Calculated properties

A (100)-oriented surface of full-Heusler Co2VSn (terminated by 2 Co over VSn and, on the other side, terminated by VSn over 2 Co) was studied in r2SCAN, where its mean surface energy equals 2.16 J/m² and its mean tensile surface stress averaged over directions equals 2.3 N/m.

Within r2SCAN, Cu2As (space group P4/nmm) is found to have a nearest neighbours (Cu–As) of 2.42 Å.

A self-localized hole in triclinic Bi3In4S10 (space group P-1) was studied in r2SCAN, where its trapping energy equals 0.13 eV, its level above valence band equals 0.39 eV and its distortion energy equals 0.26 eV.

Within HSE06, a (101)-oriented surface of tetragonal MgGa2SnN4 (space group I-42m) (terminated by a half-occupied layer of Mg over N, from the bulk band edges) is found to have an electron affinity of 3.58 eV.

Within r2SCAN, Sc7Si2Te2 (space group Imm2) is found to have a formation energy of -0.87 eV/atom.

Within RPA+ on HSE06's orbitals, Pt migration by the interstitial mechanism in SiC (3C, charge +2) (remark: r2SCAN's value in the smaller cell, where this and the later corrections are taken, differs from the larger cell's by 0.27 eV; this method missed its lab check) is found to have a migration barrier (in all three dimensions) of 2.04 eV.

Within r2SCAN, dilute Mg incorporated on the W sublattice in trigonal W2C (space group P-31m) is found to have a heat of solution at saturation of 0.01 eV and a change of volume of 0.8 Å³ per solute atom.

Within r2SCAN, Mg on Hf's site next to Si on Hf's site in monoclinic HfO2 (space group P21/c) (remark: the host may rearrange around Mg_Hf–Si_Hf(+1); a lower state of Mg_Hf–Si_Hf(+1) may be missing) is found to have a binding energy (positive if they attract) (Mg_Hf(0) + Si_Hf(+1) → Mg_Hf–Si_Hf(+1)) of 1.20 eV.

Within r2SCAN, the (311) surface of C15 LuRh2 (space group Fd-3m) (ending in half a plane of Rh over Lu) is found to have an outer atoms move out from slab middle (Rh) of -0.25 Å.

Within r2SCAN, the (001) surface of NbRh (space group P4/mmm) (ending in Rh over Nb) is found to have a work function of 4.35 eV.

The Ga-Y pair (Ga_Hf–Y_Zr) in monoclinic HfZrO4 (space group Pc) (an ordered alloy) was studied in HSE06 (remark: Ga_Hf–Y_Zr(-4) can rearrange into a lower defect; some electrons of Ga_Hf–Y_Zr(-4) may be the host's own; the host may rearrange around Ga_Hf–Y_Zr(-4)), where its net spin moment (charge -4) equals 0 μB.

The O self-interstitial in monoclinic Ca5(BO3)3F (space group Cm) was studied in r²SCAN with HSE06 band edges, where its transition level above valence band (+1/0) equals 0.78 eV, its transition level below conduction band (+1/0) equals 5.26 eV, its transition level above valence band (0/-2) equals 2.24 eV and its transition level below conduction band (0/-2) equals 3.81 eV.